Calculated properties

## monoclinic Sc$_2$Si$_4$O$_{11}$ (C2/c)
hybrid DFT (HSE06) results
calculated direct band gap: 6.78 eV

## PbSe4 (P1)
hybrid DFT (HSE06) results
calculated direct band gap: 1.57 eV
calculated energy gap including spin-orbit interaction: 1.43 eV

## monoclinic AsTe$_2$ (C2)
hybrid DFT (HSE06) results
calculated direct band gap: 0.53 eV

## monoclinic Zr$_3$TaO$_3$NS$_4$ (P2$_1$)
hybrid DFT (HSE06) results
calculated direct band gap: 3.37 eV
calculated energy gap including spin-orbit interaction: 3.05 eV

## orthorhombic GaSeCl (Pnnm)
HSE06+D3 results
calculated direct band gap: 3.76 eV
calculated energy gap including spin-orbit interaction: 3.65 eV
crystal density: 4.15 g/cm3
signed distance to the hull of all other phases (positive above): -33 meV/atom
measured: GaSeCl (phase not stated): density 3.54 g/cm³

## tetragonal potassium monouranate (K$_2$UO$_4$) (I4/mmm)
hybrid DFT (HSE06) results
calculated direct band gap: 4.14 eV
crystal density: 5.08 g/cm3
signed distance to the hull of all other phases (positive above): -61 meV/atom

## cubic Y$_3$Ag$_3$Sb$_4$ (I$\bar{4}$3d)
hybrid DFT (HSE06) results
calculated direct band gap: 1.08 eV

## franklinite (zinc iron oxide)
r2SCAN+U results
calculated direct band gap: 1.91 eV
measured: smallest direct gap 2.33 eV (spinel, ceramic, optical, partially inverted spinel, diffuse reflectance)